[r2SCAN] Zn3GeAs2S2 (space group P-4m2): heat of formation = -0.58 eV atom⁻¹
[r2SCAN] La10Os7Ir3Si10 (space group P21): heat of formation = -0.75 eV atom⁻¹